Computed values

clean (111) facet of bixbyite-structured Y2O3, F atom (in C5HF6O2; bonded to C, and to Y of the surface) of reacted hexafluoroacetylacetone (enol) (split into C5HF6O2 (on Y) and H (on O)), surface concentration Γ = 0.52 nm⁻² | r2SCAN ΔSCF on r2SCAN+rVV10 geometries (remark: its lab check passed, but had no case like this; other products may be lower) | BE(F 1s) relative to E_vac of the surface prior to adsorption (single-line experimental calibration): 693.75 eV
fluorinated m-HfO2(001) with 7.6 bridging F/nm², F atom (in C5HF6O2; bonded to C, and to Hf of the surface) of reacted hexafluoroacetylacetone (enol) (split into C5HF6O2 (on Hf) and H (on O)), surface concentration Γ = 0.95 nm⁻² | HSE06 ΔSCF on r2SCAN+rVV10 geometries (remark: its lab check passed, but had no case like this; one of several forms of this termination; the surface is metastable, as it has a lower form; other products may be lower) | BE(F 1s) relative to E_vac of the surface prior to adsorption (single-line experimental calibration): 694.13 eV
Al2O3 on Si(001), added F atom (bonded to 1 Si at 1.60 Å; 0.4 Å into the amorphous Al2O3 from the interface) at a Si dangling bond (backed by two Si and one O) with added F (charge 0; 0.2 Å into the Si from the interface) in a stack | r2SCAN ΔSCF on HSE06 geometries (remark: atoms' shifts narrowly missed their lab check; one small model of the interface) | Si-VBM-referenced F 1s binding energy Eb with single-line calibration to experiment: 685.47 eV
(100) surface of Si0.5Ge0.5 with each dimer capped by OH at silicon and H at germanium, the groups alternating sides along the row, F atom (in F6Mo; bonded to Mo; accepting an H bond from O; one of 5 alike) of reacted MoF6 (split into F5Mo (on Ge) and F (on Si)), surface concentration Γ = 0.82 nm⁻² | PBEsol ΔSCF on r2SCAN+rVV10 geometries (remark: its lab check passed, but had no case like this; one random arrangement of the alloy; other products may be lower; less sure, as electrons probably drifted into a level that the hole pulls down) | BE(F 1s) relative to E_vac of the surface prior to adsorption (single-line experimental calibration): 688.85 eV
MIM structure with a monoclinic ZrO2(010) dielectric, TiN(001) electrodes and 5.5 × 10¹⁴ cm⁻² of excess O, added F atom (bonded to 5 Ti at 2.18 to 2.41 Å; in the electrode's outer plane) at F on N's site (in the electrode's outer plane) in a stack | LAK ΔSCF on r2SCAN geometries (remark: atoms' shifts narrowly missed their lab check; one small model of the interface; the oxide's binding energies are probably too high) | F 1s BE (vs. EF, calibrated to one measured line): 685.96 eV
relaxed-Si0.25Ge0.75(001)/SiO2 heterostructure, added F atom (bonded to 1 Ge at 1.76 Å; 0.2 Å into the amorphous SiO2 from the interface) at a Ge dangling bond (backed by two Si and one Ge) with added F (charge 0; 0.6 Å into the Si0.25Ge0.75 from the interface) in a stack | HSE06 ΔSCF (remark: atoms' shifts narrowly missed their lab check; one small model of the interface; the alloy is an ordered stand-in) | F 1s line position on the binding-energy scale (Si0.25Ge0.75 VBM at zero, calibrated to one measured line): 683.75 eV
bare α-Al2O3(0001), F atom (bonded to C, and to Al of the surface) of intact adsorbed CH2F2, coverage 0.73 per nm² | PBEsol ΔSCF on r2SCAN+rVV10 geometries (remark: its lab check passed, but had no case like this) | BE(F 1s) relative to E_vac of the surface prior to adsorption (single-line experimental calibration): 693.86 eV
hydroxylated monoclinic ZrO2(-111) surface (4.5 bridging OH/nm²), F atom (bonded to Xe) of intact adsorbed XeF2, surface concentration Γ = 0.75 nm⁻² | r2SCAN ΔSCF on r2SCAN+rVV10 geometries (remark: its lab check passed, but had no case like this; at best metastable, as a reacted form is lower; less sure, as electrons probably drifted into a level that the hole pulls down) | BE(F 1s) relative to E_vac of the surface prior to adsorption (single-line experimental calibration): 689.89 eV
bare In0.5Ga0.5As(110), F atom (bonded to Ga and In of the surface) of reacted NF3 (split into F2N (on As) and F (on Ga and In)), coverage 0.69 per nm² | r2SCAN ΔSCF on r2SCAN+rVV10 geometries (remark: its lab check passed, but had no case like this; the alloy is an ordered stand-in; other products may be lower) | BE(F 1s) relative to E_vac of the surface prior to adsorption (single-line experimental calibration): 689.29 eV
bare Pd(111), F atom (in F5W; bonded to W; F-W 1.87 Å) of the adsorbed product of the step WF6 → WF5* + F*, coverage 0.95 per nm² | PBEsol ΔSCF on r2SCAN+rVV10 geometries (remark: its lab check passed, but had no case like this; the product may have lower forms; a charge-transfer final state, so the main line may lie higher) | F 1s binding energy (referenced to the Fermi level, calibrated to one measured line): 683.37 eV
fluorinated wurtzite ZnO(10-10) with 11.9 F per nm², surface F atom (bonded to 3 Zn; 1.8 Å below the adsorbate-free surface's top heavy atom) beside reacted ClF3 (split into ClF2 (on O and Zn) and F (on Zn)), surface concentration Γ = 0.75 nm⁻² | HSE06 ΔSCF on r2SCAN+rVV10 geometries (remark: its lab check passed, but had no case like this; the surface is metastable, as it has a lower form; other products may be lower) | BE(F 1s) relative to E_vac of the surface prior to adsorption (single-line experimental calibration): 691.75 eV
clean, distorted cubic TaN(100) surface, F atom (bonded to Si, and to Ta of the surface; one of 3 alike) of intact adsorbed SiF4, surface concentration Γ = 0.65 nm⁻² | RPBE ΔSCF on r2SCAN+rVV10 geometries (remark: its lab check passed, but had no case like this; the thin slab distorts; the surface is metastable, as it has a lower form; partly dissociated, with a bond stretched by over 18%; the slab is probably too thin, so it may be 0.4 eV off) | F 1s binding energy (referenced to the Fermi level, calibrated to one measured line): 685.72 eV